DFT results

CrLi4Mn3O16P4(10-2) surface (space group Pm, No. 6) by DFT (r2SCAN) (remark: may be polar) => specific surface energy 0.80 J/m2
Sr6ZrTi3Tc2O18 (space group C2/m) by r²SCAN+U => volumetric mass density 5.54 g/cm3, energy above the convex hull of competing phases 11 meV/atom
B2Co3 (space group Cmmm, No. 65) by DFT (r2SCAN) => volumetric mass density 7.73 g/cm3, energy above the convex hull of competing phases 153 meV/atom, cohesive energy per atom 5.39 eV atom⁻¹, total DOS at the Fermi energy 0.52 per eV per atom
HfO5Y2 (space group P-1, No. 2) by DFT (r2SCAN) => total magnetic moment per atom 0.00 Bohr magnetons per atom
AlLiO8Se2 (space group P-4, No. 81) by DFT (r2SCAN) => total magnetic moment per atom 0.00 Bohr magnetons per atom
GeMg3O5 (space group P2_1/m, No. 11) by DFT (r2SCAN) => formation enthalpy -2.66 eV atom⁻¹
Mo3N4P (space group P-6m2, No. 187) by r²SCAN+rVV10 (remark: the magnetic order is undecided) => site magnetic moment (max.) 0.09 μ_B, magnetic polarization J 0.03 T, magnitude of the spin polarization at the Fermi level 1 %, energy gain of the FM state over the most stable alternative spin configuration 1 meV per magnetic atom
Lu2Fe9Ga (space group P-6m2), (11-20) surface by DFT (r2SCAN) => WF 3.80 eV
MnCo4Ru2B5 (space group P-3m1) by DFT (r2SCAN) => volumetric mass density 7.98 g/cm3, cohesive energy per atom 5.51 eV atom⁻¹, total DOS at the Fermi energy 0.363 per eV per atom
titanium dioxide(011) surface (space group Pnma, No. 62) by DFT (r2SCAN) => ionisation energy 8.17 eV; vs expt.: TiO2 (anatase, I41/amd): ionisation energy = 7.3 eV (valence band maximum relative to vacuum)
gamma-copper(I) bromide by DFT (r2SCAN) => formation enthalpy -0.33 eV atom⁻¹; vs expt.: formation enthalpy = -25 kcal/mol (298 K)
KAlBi (space group Pbcm) by DFT (r2SCAN) => volumetric mass density 4.45 g/cm3, energy above the convex hull of competing phases 65 meV/atom, cohesive energy per atom 2.54 eV atom⁻¹, total DOS at the Fermi energy 0.07 per eV per atom